DFT results

1. an antiparallel bilayer of ZrSe2 on GaSe sliding from AbbA BaC to AbbA CbA stacking, sites lettered from the bottom, anions in capitals, strained to a common lattice: DFT-LDA (remark: not checked against measurements) unit cell length a 3.708 Å, change in the electrostatic potential step (top vacuum minus bottom vacuum) -77.3 mV, switchable vertical polarization in 2D (half the absolute difference in areal dipole density between the two states) 0.342 pC/m, sliding barrier (out of AbbA CbA stacking) 35.52 meV per unit cell, sliding barrier per area (out of AbbA CbA stacking) 2.983 meV/Å², sliding barrier (out of AbbA BaC stacking) 3.93 meV per unit cell